Computed values

[r²SCAN] KBe4As3 (#123): bulk modulus B_0 = 49 GPa
[r2SCAN+rVV10] RbBa2AlTe4 (#62): bulk modulus B_0 = 26 GPa
[r²SCAN] BaLaY3Si3O13 (P63): bulk modulus B_0 = 132 GPa
[r2SCAN+rVV10] Na3SbTe3 (#161): bulk modulus B_0 = 19 GPa
[GGA-PBEsol] ScWC2 (#141): bulk modulus B_0 = 285 GPa
[r²SCAN] Lu4Ti3O12 (#2): bulk modulus B_0 = 193 GPa
[r2SCAN+rVV10] MgAl8O12(NO3)2 (#147): bulk modulus B_0 = 83 GPa
[r²SCAN] Nb2CAs MAX phase (P63/mmc): bulk modulus B_0 = 216 GPa; vs experiment: bulk modulus 224 GPa (MAX phase)
[r2SCAN+U] MnSi(BO3)2 (#148): bulk modulus B_0 = 180 GPa
[GGA-PBEsol] CrTaN2 (P63/mmc): bulk modulus B_0 = 314 GPa
[r²SCAN] CeS (Fm-3m): bulk modulus B_0 = 75 GPa; vs experiment: bulk modulus 82 GPa (powder, isothermal, static compression)
[r2SCAN+U] Cu2MgTi2Ta2O12 (#48): bulk modulus B_0 = 226 GPa